Simulation summary

At the RPBE//r2SCAN+rVV10 level, the ligand transfer O* + Hhfac → O-H* + hfac*, which hands hfac to a top Ti atom (originally bonded to 5 O) on bare rutile TiO2(110) (1.15 nm² cell) (remark: not checked against measurements; sensitive to the slab's thickness) shows an energy of adsorption before the reaction step (negative if bound) of 0.55 eV, a reaction energy with the separated reactants as the zero of energy of 0.27 eV and an energy change of reaction from isolated reactants to product, with the surface in its lowest-energy structure found of -0.10 eV.

According to r2SCAN+rVV10, the reaction NH3(g) → NH2* + H* (dissociative adsorption; NH2 goes to the Al atom and H to the N atom) at two top atoms that face each other across a trough (bare Al and bare N) on AlN(10-10) surface without adsorbates (in-plane supercell area 1.23 nm²) (remark: not checked against measurements) has an energy of adsorption before reaction, with negative values for bound states of -1.95 eV and a reaction energy with the separated reactants as the zero of energy, to the product of -2.08 eV.

At the r2SCAN+rVV10 level, the etch step (*O)SiF3 + Cl2(g) → *OCl + SiClF3(g) (Cl2 breaking the last Si-O back bond; once the site has reacted with 1 HF) on OH-functionalized amorphous SiO2 at 4.1 OH/nm² (Si site, reactant r(Si-F) = 1.56, 1.57, 1.58 Å and r(Si-O) = 1.59 Å, rupture of the 1.59 Å bond, A_cell = 1.45 nm²) (remark: not checked against measurements; one patch of a glass that a learned potential made; one site of one small amorphous model; the surface is metastable, as it has a lower form) shows an energy change on adsorption of the intact reactant (negative if bound) of -0.42 eV, a net energy change from isolated reactants to isolated products of 1.47 eV, an E(adsorbed products) − E(separated reactants) of 1.04 eV and an E_des of the gaseous product of 0.43 eV.

At the ωB97M-V//r2SCAN+rVV10 level, the reaction NH3(g) → NH2* + H* (dissociative adsorption) at two top atoms that face each other across a trough (bare Si and bare Si) on H-terminated Si(110) except at the reaction site (in-plane supercell area 1.25 nm²) (remark: not checked against measurements) shows an energy of adsorption before reaction, with negative values for bound states of -1.87 eV and a reaction energy with the separated reactants as the zero of energy, to the product of -2.87 eV.

According to ωB97M-V//r2SCAN+rVV10, the ligand transfer O* + SO2Cl2 → O-SO2Cl* + Cl*, which hands Cl to a top Y atom (originally bonded to 5 O) on bare bixbyite-type Y2O3(111) (1.94 nm² slab cell) (remark: not checked against measurements) has an energy of adsorption before the reaction step (negative if bound) of -1.04 eV and a reaction energy with the separated reactants as the zero of energy of -2.47 eV.

At the rev-vdW-DF2//r2SCAN+rVV10 level, the reaction GaCl3(g) → GaCl2* + Cl* (dissociative adsorption; GaCl2 goes to the As atom and Cl to the Al atom) at two bonded surface atoms (bare Al and bare As) on clean AlAs(110) (1.36 nm² cell) (remark: not checked against measurements) shows an energy change on reactant adsorption (adsorbed minus separated) of -2.53 eV.

According to r2SCAN+rVV10, the etch step (*Ge)SiHCl2 + H(g) → *Ge• + SiH2Cl2(g) (H• breaking the last Si-Ge back bond, from the Si side) on Ge(111), with one H on each top Ge atom (1.25 nm² cell) (remark: not checked against measurements) has an energy of adsorption before the reaction step (negative if bound) of -0.04 eV and a reaction energy ΔE = E(separated products) − E(separated reactants), best site found of -1.09 eV.

According to HSE06-D3(BJ)//r2SCAN+rVV10, the reaction B(CH3)3(g) → B(CH3)2* + CH3* (dissociative adsorption; B(CH3)2 goes to the C atom and CH3 to the Si atom) at an atom of a step's edge and the lower terrace's nearest (bare C and bare Si) on stepped 4H-SiC(0001) surface with bilayer steps, H-terminated except at the reaction site (in-plane supercell area 2.62 nm²) (remark: not checked against measurements) has an energy of adsorption before reaction, with negative values for bound states of -0.44 eV and a reaction energy with the separated reactants as the zero of energy, to the product of -3.08 eV.

At the rev-vdW-DF2//r2SCAN+rVV10 level, the reaction Fe(CO)5 → Fe(CO)4* + CO (neutral ligand's displacement) on β-Si3N4(0001) surface with 6.0 NH2/nm² and 6.0 NH/nm² (in-plane supercell area 1.50 nm²) (remark: not checked against measurements) shows an energy of adsorption before reaction, with negative values for bound states of -0.35 eV, an E(separated products) − E(separated reactants) of 0.62 eV, an E_rxn at the most stable site found (separated products vs. separated reactants) of 0.48 eV, a reaction energy to the adsorbed product state, referenced to the separated reactants, before desorption of 0.60 eV and a ΔE_des of the gaseous product of 0.01 eV.

At the r2SCAN+rVV10 level, the reaction In(CH3)3(g) → In(CH3)2* + CH3* (dissociative adsorption; In(CH3)2 goes to the P atom and CH3 to the Ga atom) at the two atoms of one dimer (bare Ga and bare P) on clean GaP(001)-(2×4) with surface heterodimers (in-plane supercell area 2.36 nm²) (remark: not checked against measurements) shows an energy of adsorption before reaction, with negative values for bound states of -0.96 eV.

At the RPBE//r2SCAN+rVV10 level, the reaction O-H* + AlEt3 → O-AlEt2* + C2H6 (first ligand exchange) on amorphous InGaZnO4 with 6.9 OH per nm² (1.16 nm² cell) (remark: not checked against measurements; one patch of a glass that a learned potential made) shows an energy change on reactant adsorption (adsorbed minus separated) of -0.33 eV, a net energy change from isolated reactants to isolated products of -2.31 eV, a ΔE_rxn from separated reactants to products still adsorbed on the surface of -2.06 eV and an energy required to desorb the gaseous product of -0.24 eV.

At the rev-vdW-DF2//r2SCAN+rVV10 level, the reaction S-H* + SiH3(NiPr2) → S-SiH3* + HNiPr2 (first ligand exchange) on zinc-blende ZnS(110) bearing a full H2S layer (one per top Zn) that is one-third dissociated to SH and H (in-plane supercell area 1.22 nm²) (remark: not checked against measurements; the reference surface relaxed to a lower form) shows an energy of adsorption before reaction, with negative values for bound states of -0.43 eV, an E(separated products) − E(separated reactants) of 0.55 eV, an E_rxn at the most stable site found (separated products vs. separated reactants) of -0.39 eV, a reaction energy to the adsorbed product state, referenced to the separated reactants, before desorption of -0.57 eV and a ΔE_des of the gaseous product of 1.12 eV.